Calculated properties

G0W0@ωB97X-D3(BJ)//ωB97X-D3(BJ) predicts that gaseous SiPhCl3 (name: trichloro(phenyl)silane) has a BE of occupied level 13 (levels counted from the highest, degeneracies grouped) of 15.6 eV, a BE of occupied level 14 (levels counted from the highest, degeneracies grouped) of 15.9 eV, a BE of occupied level 15 (levels counted from the highest, degeneracies grouped) of 17.2 eV, a BE of occupied level 16 (levels counted from the highest, degeneracies grouped) of 18.1 eV and a BE of occupied level 17 (levels counted from the highest, degeneracies grouped) of 20.0 eV.

GGA-PBEsol gives the Ta monomer at an A step (square microfacet) on Zr(0001) (remark: the same calculation in r2SCAN+rVV10 missed its lab check on barriers; the adatom is metastable, as it's lower once it enters or rearranges the surface; it may sink or react before it hops) an E_a for hopping along the step foot of 0.496 eV.

HSE predicts that Cu on Zn's site next to Li on Zn's site in wurtzite ZnO [P63mc] (charge 0, spin 1, about Cs symmetry, nucleus: O with 1 Cu at 1.85 Å, 2 Zn at 1.97 Å and 1 Li at 2.17 Å, 1.85 Å from the atom with the most spin) has an isotropic hyperfine interaction with the oxygen-17 nucleus of -18.2 MHz, an electron–nuclear dipolar coupling constant T for ¹⁷O (A∥ = A_iso + 2T) of -21.9 MHz, a C_Q(¹⁷O) of -5.05 MHz, an asymmetry parameter of the electric-field-gradient (EFG) tensor of 0.72, a net spin within the atom's Voronoi cell of 0.315 electrons and a N_s↑ − N_s↓ in the atom's PAW sphere of 0.007 electrons.

LAK on r2SCAN geometries gives an O atom (bonded to 3 In and 1 Ga; 3.30 Å from the defect) at an O vacancy holding two H (charge 0; as two H on metals; the missing O was bonded to 1 In, 2 Ga and 1 Zn; nearest metals Ga at 1.7 Å, Zn at 1.8 Å, In at 2.2 Å, Ga at 3.1 Å and In at 3.7 Å) in amorphous 2:1:1 indium-gallium-zinc oxide (remark: such values missed their lab check; a learned potential made the glass) a C_Q(¹⁷O) of -3.74 MHz.

r2SCAN molecular dynamics gives the recoil ejection of MoH from the surface of initially clean Mo(110) with 21.5 H atoms added per nm² (whole MoH group kicked away from the surface along its normal, ligands shared with neighbours included, 10 Mo-Mo, 3 Mo-H and 1 H-Mo surface bonds, Mo 1.17 Å below the topmost atom, 0.84 nm² slab cell at 0 K, single trajectory, 10.29 eV recoil, fragment = kicked atoms and clinging ligands, less whatever has broken away) a fragment magnetic moment from atomic-sphere integration, t = 13.2 fs of 0.00 μ_B, a fragment magnetic moment from atomic-sphere integration, t = 23.99 fs of 2.14 μ_B, a fragment magnetic moment from atomic-sphere integration, t = 36.86 fs of 2.95 μ_B, a fragment magnetic moment from atomic-sphere integration, t = 52.11 fs of 3.34 μ_B, a fragment magnetic moment from atomic-sphere integration, t = 67.51 fs of 3.28 μ_B and a fragment magnetic moment from atomic-sphere integration, t = 87.31 fs of 3.81 μ_B.

optB88-vdW//rev-vdW-DF2 gives the surface dissociation step C₂H₆(ad) → 2 CH₃(ad) on tungsten(110) (remark: not checked against measurements) an energy of reaction with all species adsorbed separately of -0.75 eV.

ωB97X-D3(BJ) gives the protonolysis reaction SnCl₂(g) + CH₃SH(g) → Sn(CH₃S)Cl(g) + HCl(g) a d(Sn–S) of the new bond in the first product of 2.38 Å, a Mayer bond order of the new Sn-S bond in the first product of 1.17, a Hirshfeld partial charge on the Sn atom of the first product of 0.38 e, a d(H–Cl) of the new bond in the second product of 1.28 Å and a Mayer bond order of the second product's new hydrogen–chlorine bond of 0.99.

PBEsol ΔSCF on r2SCAN+rVV10 geometries predicts that a C atom (in C6H17N3Zr; bonded to 2 H and N) of the adsorbed product of the step O-Zr(NMe2)3* + H → O-Zr(NMe2)2(NMeCH2)* + H2 (earlier: Zr(NMe2)4 binds at O-H and loses NMe2 as HNMe2) on hydroxylated α-cristobalite SiO₂(101) (single silanols, 4.9 OH/nm²) (areal coverage of 0.61 per square nanometer) (remark: its lab check passed, but had no case like this; the product may have lower forms; about the mean of a spin-split line) has a C 1s BE (vs. E_vac of the adsorbate-free surface, one-point calibration to experiment) of 289.60 eV.

r2SCAN-D4/SMD//B3LYP-D4 gives the aqueous oxidation of the Si-Si bond of SiH(NH2)2-SiH3 (a cluster model of silicon-rich nitride) by peracetic acid (reactants plus 3 explicit H2O, etchant conc. 1 M, multistep oxidative route) (remark: this method missed its lab check) a Gibbs free energy barrier at 25 °C (largest rise from the reactants or any preceding minimum) of 26.0 kJ mol⁻¹ and a decadic logarithm of the Eyring–Polanyi rate per bond in s⁻¹ at 25 °C with etchant at 1 mol dm⁻³ of 8.2.

r²SCAN predicts that Cl→Al substitution (Cl in place of Al) at the Σ3 (112)[11̄0] symmetric tilt GB in CsCl-structure RhAl (solute at the most compressed Al site of the GB, 1 atom per 0.87 nm²) (remark: not checked against measurements) has a bulk-to-segregation-site energy difference for the solute, substitutional in bulk RhAl as reference (negative = exothermic segregation) of 0.00 eV.

r2SCAN on r2SCAN+rVV10 geometries predicts that a surface Co atom (bonded to 9 Co, and to C of the adsorbate; 0.1 Å above the adsorbate-free surface's top heavy atom; one of 5 alike) beside the adsorbed product of the step ZnEt* → Zn* + Et* (earlier: ZnEt2 dissociates at its bond to Et) on bare Co(0001) (coverage 1.19 per nm²) (remark: the product may have lower forms) has a ground-state QTAIM charge of Co of 0.14 e, a Bader charge of Co with the core hole (hole charge included) of 0.01 e, a ground-state μ_spin(Co) of 1.84 μ_B and a local spin moment m_s(Co) with the core hole present of 0.46 μ_B.

DD-PBE0 on HSE06 geometries predicts that a defect pair of a nitrogen substitutional on oxygen and a gallium substitutional on hafnium in HfZrO₄ [Pc, #7] (polar orthorhombic phase, Hf and Zr in alternate (001) planes, charge -1, spin 1/2, on the O site with 2 Hf and 1 Zr at a mean 2.11 Å, about C1 symmetry, nucleus: Zr with 6 O at 2.02 to 2.31 Å and 1 N at 2.25 Å, 2.25 Å from the atom with the most spin) (remark: this charge is never the stable one) has an e²qQ/h (⁹¹Zr) of 24.0 MHz and a net spin within the atom's Voronoi cell of -0.005 electrons.

G0W0@ωB97X-D3(BJ)//ωB97X-D3(BJ) gives gaseous SnMe3(dmp) (name: (3-dimethylaminopropyl)trimethyltin) (remark: not checked against measurements) a BE of occupied level 14 (levels counted from the highest, degeneracies grouped) of 18.8 eV, a BE of occupied level 15 (levels counted from the highest, degeneracies grouped) of 20.2 eV, a BE of occupied level 16 (levels counted from the highest, degeneracies grouped) of 21.4 eV, a BE of occupied level 17 (levels counted from the highest, degeneracies grouped) of 22.0 eV, a BE of occupied level 18 (levels counted from the highest, degeneracies grouped) of 23.0 eV and a BE of occupied level 19 (levels counted from the highest, degeneracies grouped) of 24.5 eV.

LAK on r2SCAN geometries gives an O atom (bonded to 4 In; 3.46 Å from the defect) at an O vacancy holding one H (charge +1; as H on metal; the missing O was bonded to 3 In; nearest metals In at 2.1 Å, In at 2.2 Å, In at 2.3 Å, In at 3.1 Å and In at 3.2 Å) in non-crystalline In₂O₃ (remark: such values missed their lab check; a learned potential made the glass) a C_Q(¹⁷O) of -2.53 MHz.

PBE0-D3(BJ)/SMD//B3LYP-D4 gives the aqueous-phase silicon–germanium bond oxidation of SiH(GeH₃)₂-GeH₃ (a model cluster for SiGe) with H₂O₂ as the oxidant and F⁻ present (nonconcerted oxidation, 3 additional explicit H₂O, 1 M preformed etchant complex) (remark: this method missed its lab check) a ΔG_RC relative to isolated reactants (T = 25 °C) of 21.3 kJ mol⁻¹, a ΔG‡(TS1) relative to separated reactants (Si–O formation + 2 H transfers, 25 °C) of 80.4 kJ mol⁻¹, a ΔG(separated reactants → intermediate adduct) at 25 °C of 74.7 kJ mol⁻¹, a ΔG(TS2) vs. separated reactants (Ge–O forming, Si–Ge and O–O breaking, H transfer, 25 °C) of 98.4 kJ mol⁻¹ and a G_rel of the product complex (25 °C, reference: infinitely separated reactants) of -369.4 kJ mol⁻¹.

PBEsol on HSE06 geometries gives a defect pair of an oxygen-site vacancy and a titanium substitutional on zirconium in monoclinic ZrO₂ (charge -1, spin 1/2, on the O site with 3 Zr at a mean 2.09 Å, about C1 symmetry, nucleus: O with 3 Zr at 2.12 to 2.20 Å and 1 Ti at 2.40 Å, 2.4 Å from the atom with the most spin) an isotropic hyperfine interaction with the oxygen-17 nucleus of -3.61 MHz, an electron–nuclear dipolar coupling constant T for ¹⁷O (A∥ = A_iso + 2T) of -0.76 MHz, a C_Q(¹⁷O) of -1.00 MHz and a net spin within the atom's Voronoi cell of 0.009 electrons.

HSE predicts that nitrogen on the silicon site near the HfO₂/silicon(001) interface (d = 8.2 Å into Si, interface 2: lower Si(001)/HfO₂) (remark: one site in one model; this method missed its lab check) has a (+1/0) charge transition level above the Si VBM of 0.38 eV and a (0/-1) charge transition level above the Si VBM of 0.94 eV.

HSE06 ΔSCF gives a C atom (bonded to 4 Si at 1.88 to 1.98 Å; 2.3 Å from the defect's centre; 1.2 Å into the 4H-SiC from the interface at the Si face (0001) of 4H-SiC) at interstitial H (charge -1; 2.5 Å into the 4H-SiC from the interface at the Si face (0001) of 4H-SiC) in a stack of N-incorporated SiO₂ on the polar surfaces of 4H-SiC (remark: atoms' shifts narrowly missed their lab check; one small model of the interface) a ΔE_B(C 1s) relative to the same atom in the defect-free system of -0.66 eV.

r²SCAN predicts that Cl substituting for Si at the coincidence interface of tetragonal MoSi₂(110) with Ru(0001) (1 solute per 1.24 nm², 7:19 surface unit cell match, twist angle 4.2°, Ru strain 1.6% and 1.3%) (remark: this method missed its lab check; an idealized interface, with no sites tried inside the Ru; the conductor would break within itself first) has a solute-induced change in the work of separation per solute atom in the Rice-Wang model, solute on the MoSi₂ side after fracture (negative = embrittling) of -3.31 eV and a ΔW_sep (solute on the MoSi₂ fracture surface) of -0.43 J m⁻².

r2SCAN+rVV10 predicts that wurtzite AlN with Li on 8.33% of the cation sites and Si on 16.7% of the cation sites (stress-free, one quasi-random Al36Si8Li4N48 cell, uniform polarization reversal through the layered hexagonal structure) (remark: this method missed its lab check; real films switch at far lower fields) has a homogeneous-switching coercive field from the path's steepest slope, forward of 35.3 MV/cm and an ideal coercive field from the steepest point of the switching energy profile, backward of 34.0 MV/cm.

LAK with a full core hole on r2SCAN geometries predicts that an O atom (neighbours Ga at 1.83 Å (which has 4 O), Ga at 1.89 Å (5 O), In at 2.14 Å (5 O)) in amorphous InGaO_x (In/Ga = 1/5) (defect-free, melt-quenched sample 4, broadened by 1 eV, energy scale aligned to the experimental peak of ZnO) (remark: not checked against measurements; a learned potential made the glass) has an O K-edge absorption intensity at the top of peak 1 of 3 (as a cross section) of 0.95 Mb, an O K-edge absorption cross section at the 2nd of 3 peaks of 0.93 Mb and a σ_abs at the 3rd of 3 O K-edge peaks of 0.58 Mb.

ωB97M-V/C-PCM//B3LYP-D4 gives Ge–O bond cleavage in Ge(OH)₃-OSiH₃ (a cluster model of SiGe oxide) by H₃PO₄ in aqueous solution (no additional explicit waters, 1 M etchant, associative pathway) (remark: this method missed its lab check) a Gibbs free energy barrier at 25 °C (largest rise from the reactants or any preceding minimum) of 36.7 kJ mol⁻¹ and a decadic logarithm of the Eyring–Polanyi rate per bond in s⁻¹ at 25 °C with etchant at 1 mol dm⁻³ of 6.4.

harmonic transition-state theory on RPBE//rev-vdW-DF2 gives H transfer to the surface (Si₃H₈* → SiH₃SiHSiH₃* + H*) on the Si-terminated TaSi₂(101̄2) slab with a preadsorbed F layer of 15.7 atoms nm⁻² (periodic surface cell of 1.53 square nanometres) (remark: the surface itself rearranges; the layer rearranges into a lower form than its reference; an adsorbed state may be short-lived; it may split as it lands; the layer has a lower arrangement that the search missed; counts from the reactant's rearranged layer; the top may be too high, as its layer is in a higher form than the reactant's; the search may have missed a lower arrangement of the layer; may include a further rebuilding of the surface; the reactant is unbound in this method, so this means little) a log₁₀ of the forward rate constant k_f (s⁻¹) at 200 °C of -11.0, a log₁₀ of the forward rate constant k_f (s⁻¹) at 300 °C of -7.0 and a log₁₀ of the forward rate constant k_f (s⁻¹) at 400 °C of -4.2.

RPBE on rescaled r2SCAN geometries predicts that helium trapped by the iridium vacancy in IrO₂ [P4₂/mnm, #136] (He adjacent to 6 O, incl. Ir vacancy formation, μ_He from He(g), μ_Ir from pure Ir) (remark: not checked against measurements) has a solution energy without ZPE correction of 3.44 eV and a ZPE-corrected solution energy (ZPE from r2SCAN) of 3.54 eV.